First-principles data

Task: estimate the transition-state theory on optB88-vdW//r2SCAN+rVV10 (no better than guessing on published processes) result for the initial uptake of RuO4 after the inhibitor aniline (100 Pa; a full layer wherever it stays) on adsorbate-free Ru(0001) against model SiOCH (methylated a-SiO2, 2.8 Si-bound CH3 and 1.4 OH per square nanometre) (precursor gas at 10 Pa) (remark: r2SCAN+rVV10 missed its lab check on sticking probabilities; first steps on ideal surfaces, not a film's selectivity; one patch of a glass that a learned potential made; the slab may have a lower form; this approach missed its lab check on selectivity; uptake on Ru(0001) may be too high; uptake on SiOCH is rough).
Answer: log10 of the relative uptake rate on Ru(0001) versus SiOCH at 150 °C 12.0, log10 of the relative uptake rate on Ru(0001) versus SiOCH at 250 °C 10.5 and log10 of the relative uptake rate on Ru(0001) versus SiOCH at 350 °C 9.5